When the point defect Sc_Nb in β-Nb2C (P-31m, No. 162) (1 in 18) is calculated with DFT-r2SCAN, the density of states within about 0.4 eV of the Fermi level is 0.505 states/eV per atom.